First-principles data

Compound; Space group; Case; Theory; Remark; Result
HP3-SiS₂; -; substitutional Bi impurity at the Si site, sublattice concentration 1/16; hybrid DFT (HSE06); -; "theoretical widest DOS gap near the Fermi level E_F 1.838 eV; theoretical energy gap between occupied and unoccupied states 0.786 eV; net magnetic moment of the simulation cell (spin only) 1 μ_B; largest single-site spin moment (m_max) 0.144 μ_B"
Fe5Al8; I-43m; Bi substituting for Fe (13-fold site), 1 in 10; DFT (PBEsol); -; "DOS within ~0.4 eV of E_F 0.643 states/eV per atom; DOS spin polarization near E_F -37.43 %; net magnetic moment of the simulation cell (spin only) 9.911 μ_B; largest single-site spin moment (m_max) 1.705 μ_B"
In₇AlP₆As₂; R3m; neutral P monovacancy (site 6 of 6), supercell size: 48 atoms, reference: pure elements; PET-OMat-S (machine-learned potential); -; defect formation enthalpy ΔH_f 2.09 eV
3R-MoS₂; R3m; substitutional Rh impurity at the Mo site, doped with 7.69% rhodium; LMBJ; -; "net magnetic moment of the simulation cell (spin only) 3 μ_B; largest single-site spin moment (m_max) 0.523 μ_B"
LiVF₄; Cmmm; (100) surface, 9.6 Å thick; WC; -; surface energy per unit area 1.81 J m-2
Mg₆GaSn; P4/mmm; -; DFT (r2SCAN); -; "lattice parameter along the a axis 4.385 Å; length of lattice vector c 8.788 Å"
Ir₄SbAs₃S₄; R3; -; PET-OMat-S (machine-learned potential); -; bulk elastic modulus 149 GPa
LaHfCo₁₀; Pmmm; neutral Co monovacancy (site 2 of 5), supercell size: 24 atoms, reference: pure elements; SOGGA; doubtful: it includes the strain energy of another functional's geometry; defect formation enthalpy ΔH_f 1.55 eV
V₃Cr₂Ru; P4/mmm; (101) surface, 5.5 Å thick; hybrid DFT (HSE06); -; theoretical E_gap 0.00 eV
MgHf4Zn; P4/mmm; (110) surface, 8.9 Å film; HSEsol; -; theoretical E_gap 0.00 eV
Sr₄NiPd₃Se₈; C2/m; -; evGW0@r2SCAN; -; theoretical E_gap 0.72 eV
β-RhBi₂; -; (110) surface, 9.7 Å thick; DFT (r2SCAN); -; DOS within ~0.2 eV of E_F 0.343 states/eV per atom
K2NiF4-type Sr₂VO₄; -; (001) surface, 12.6 Å thick; DFT (PBEsol); doubtful: differences from other cells or methods may come from unequal k-meshes, smearings or other settings; magnetic moment per atom 0.10 Bohr magnetons per atom
Eu2CoRu3Si4; C222; -; SevenNet-l3i5 (machine-learned potential); -; "transverse wave speed c_T in a polycrystalline solid 2.737 km s⁻¹; Debye temperature derived from elastic moduli 352.4 K"
Ta6NbCo6; R-3m; (10-11) surface, 4.2 Å film; hybrid DFT (HSE06); -; theoretical E_gap 0.00 eV
W₃MoS₅Te₃; Pm; -; MGGAC; -; theoretical energy gap between occupied and unoccupied states 0.102 eV